Calculated properties

HSE06 predicts that a Si dangling bond (backed by two Si and one O) with added NH2 near the interface of HfO2/SiO2 on Si(001) (0.5 Å into the Si from interface 4, the lower (001) face of Si against SiO2) (remark: one site in one model; the site was built around H, so may be tight; a lower structure may be missing; its depth differs with its charge; not checked against measurements) has a free-radical NH2 binding energy (positive for binding), total charge 0 unchanged of 4.27 eV, an Eb(NH2) relative to the isolated NH2 radical, Eb > 0 if bound, EF = EV of Si of 4.03 eV, a NH2 binding energy vs. the free radical, positive when bound, EF at Si mid-gap of 4.27 eV and an Eb relative to an isolated NH2 radical (positive if bound), EF at the conduction-band minimum of Si of 4.24 eV.